{"formula": "kesterite-type Cu2ZnGeTe4", "xc": "HSE06+D3", "formation energy from the elements [eV atom⁻¹]": -0.22}